## AgTaO₃–NaSbO₃ heterointerface, strained to SrTiO₃ (001)
a dielectric-dependent hybrid + spin-orbit coupling results
valence band discontinuity ΔEv (positive if higher in AgTaO₃): 1.32 eV
theoretical Eg(AgTaO₃): 3.28 eV
theoretical Eg(NaSbO₃): 3.31 eV

## P4/nmm BaHBr(001) on Pmn21 Te2SO7(110), fit 3
r²SCAN+rVV10 results
work per unit area to separate the interface into two free surfaces: 0.297 J m-2
minimum atom–atom distance between film and substrate: 2.82 Å
dipole potential step across the interface: 0.267 eV

## P4₂/mnm ZnF₂(101) covered by Fm3̄m Li₂O(111)
r²SCAN+rVV10 results
work per unit area to separate the interface into two free surfaces: 0.813 J m-2
minimum atom–atom distance between film and substrate: 1.86 Å
dipole potential step across the interface: -2.06 eV

## Nb₃Te₄ in P6₃/m
r2SCAN meta-GGA results
r2SCAN-calculated adhesion work W_adh at the interface with MgO(001): 0.49 J m-2
r2SCAN ratio of work of adhesion on MgO(001) to work of cohesion: 0.50

## Fm3̄m Al(100)/Fm3̄m SnF₃(100) Schottky contact
r²SCAN+rVV10 with HSE06 band edges results
remark: this method failed a lab check: a barrier's change between two metals on one substrate
φBn: 0.540 eV
φBp: 3.43 eV

## Pnnm FeP₂(010) covered by Cmcm ZrSi₂(010), lattice match 3
r²SCAN+rVV10 results
remark: this method failed a lab check: work of separation
work per unit area to separate the interface into two free surfaces: 2.62 J m-2

## AlAs/ZnSe on AlAs(110)
HSE06 + spin-orbit coupling results
valence band discontinuity ΔEv (positive if higher in AlAs): 0.511 eV
theoretical Eg(AlAs): 1.99 eV
theoretical Eg(ZnSe): 2.30 eV
measured: the interface of AlAs with ZnSe: valence band offset = 0.2 eV (in size, (001) face, Se-rich interface)

## Fm-3m Au(111) on I4/mmm RbAgO(101)
r²SCAN+rVV10 with HSE06 band edges results
remark: this method failed a lab check: a barrier's change between two metals on one substrate
φBn: 1.47 eV
φBp: 1.41 eV

## Cc Cu₂GeSe₃(010) with a P4̄m2 AlGaAs₂(100) [zincblende (110)] overlayer
r²SCAN+rVV10 with HSE06 band edges results
valence band discontinuity ΔEv (positive if higher in AlGaAs₂): -0.381 eV
conduction band discontinuity ΔEc (positive if higher in AlGaAs₂): 0.886 eV

## Zn0.4375Cd0.5625Se/Cd0.4375Mg0.5625S0.625Se0.375 on InP(001)
HSE06 + spin-orbit coupling results
conduction band discontinuity ΔEc (positive if higher in Cd₀.₄₃₇₅Mg₀.₅₆₂₅S₀.₆₂₅Se₀.₃₇₅): 0.460 eV
valence band discontinuity ΔEv (positive if higher in Zn₀.₄₃₇₅Cd₀.₅₆₂₅Se): 0.674 eV
theoretical Eg(Zn₀.₄₃₇₅Cd₀.₅₆₂₅Se): 1.68 eV
theoretical Eg(Cd₀.₄₃₇₅Mg₀.₅₆₂₅S₀.₆₂₅Se₀.₃₇₅): 2.82 eV

## Fm3̄m LiF(100) with a Pa3̄ RuS₂(100) overlayer
r²SCAN+rVV10 with HSE06 band edges results
valence band discontinuity ΔEv (positive if higher in RuS₂): 3.35 eV
conduction band discontinuity ΔEc (positive if higher in RuS₂): -6.75 eV

## Fm3̄m BaO(100) covered by I4/mmm Sr₂ZnN₂(001)
r²SCAN+rVV10 results
work per unit area to separate the interface into two free surfaces: 1.53 J m-2
minimum atom–atom distance between film and substrate: 2.49 Å
dipole potential step across the interface: -0.306 eV